formula; system; theory; remark; ¹⁷O quadrupole coupling constant (C_Q) [MHz]; η_Q
amorphous GaZnO_x (Ga/Zn = 2/1); "O atom (bonded to 1 Ga and 2 Zn; 2.99 Å from the defect) at an O vacancy holding one H (charge +1; as H on metal; the missing O was bonded to 2 Ga and 1 Zn; nearest metals Ga at 1.7 Å, Zn at 1.8 Å, Ga at 3.0 Å, Zn at 3.3 Å and Ga at 3.5 Å)"; r2SCAN; "such values missed their lab check; a learned potential made the glass"; 5.25; 0.36